HSE06 with spin-orbit coupling where it matters, averaged at 300 K, over all directions run on silver thiophosphate (Ag3PS4) (Pmn21) finished: average hole effective mass (HSE06) = 1.00 m₀
HSE06 with spin-orbit coupling where it matters, averaged at 300 K, over all directions run on Ca2AgTaO6 (P21/m) finished: average hole effective mass (HSE06) = 1.55 m₀
HSE06 with spin-orbit coupling where it matters, averaged at 300 K, over all directions run on GaSe2 (P-1) finished: average hole effective mass (HSE06) = 2.06 m₀
HSE06 with spin-orbit coupling where it matters, averaged at 300 K, over all directions run on Ag2CdGeTe3Se (Cm) finished: average hole effective mass (HSE06) = 0.36 m₀
HSE06 with spin-orbit coupling where it matters, averaged at 300 K, over all directions run on zincblende gallium arsenide (F-43m) finished: average hole effective mass (HSE06) = 0.38 m₀; vs measured: hole mass = 0.5 m_e (zinc blende)
HSE06 with spin-orbit coupling where it matters, averaged at 300 K, over all directions run on Zn2TiON2 (P21), carriers: holes finished: average hole effective mass (HSE06) = 1.87 m₀
HSE06 with spin-orbit coupling where it matters, averaged at 300 K, over all directions run on CdInSbTe (R3m) finished: average hole effective mass (HSE06) = 0.23 m₀
HSE06 with spin-orbit coupling where it matters, averaged at 300 K, over all directions run on orthorhombic distrontium silicide (Pnma), carriers: holes finished: average hole effective mass (HSE06) = 0.669 m₀
HSE06 with spin-orbit coupling where it matters, averaged at 300 K, over all directions run on Ba4CaTi5O15 (P4/mmm) finished: average hole effective mass (HSE06) = 2.28 m₀
HSE06 with spin-orbit coupling where it matters, averaged at 300 K, over all directions run on CaBe2P2 (P-3m1) finished: average hole effective mass (HSE06) = 0.395 m₀
HSE06 with spin-orbit coupling where it matters, averaged at 300 K, over all directions run on Li2SnSiS4 (I-42m), carriers: holes finished: average hole effective mass (HSE06) = 0.63 m₀
HSE06 with spin-orbit coupling where it matters, averaged at 300 K, over all directions run on 2H-LiNbSe2 (P63/mmc), carriers: holes finished: average hole effective mass (HSE06) = 0.61 m₀
HSE06 with spin-orbit coupling where it matters, averaged at 300 K, over all directions run on Ag2In2Se3S (C2) finished: average hole effective mass (HSE06) = 0.57 m₀
HSE06 with spin-orbit coupling where it matters, averaged at 300 K, over all directions run on CuPt-ordered GaAlAs2 (R3m) finished: average hole effective mass (HSE06) = 0.47 m₀
HSE06 with spin-orbit coupling where it matters, averaged at 300 K run on PZT 50/50 (Pb2ZrTiO6) (P4mm) finished: average hole effective mass (HSE06) = 0.61 m₀
HSE06 with spin-orbit coupling where it matters, averaged at 300 K, over all directions run on SrLa2O4 (Cmce) finished: average hole effective mass (HSE06) = 1.83 m₀